Zn2SnO4 (P4122) with Mo on 12.5% of the Sn sites (1.5×10²¹ cm⁻³), periodic array of neutral dopants, at the undoped r2SCAN lattice, no spin-orbit coupling
functional: TASK on r²SCAN geometries
remark: not checked against measurements
centroid of the minority-spin Mo d resonance in the conduction band, measured from the valence band maximum: 4.57 eV
E_min − E_VBM of the minority-spin Mo d level in the conduction band: 4.15 eV
top of the minority-spin Mo d level in the conduction band above the valence band edge: 5.01 eV
occupancy of the minority-spin Mo d level in the conduction band: 0.0 %
share on Mo of the minority-spin Mo d level in the conduction band: 72 %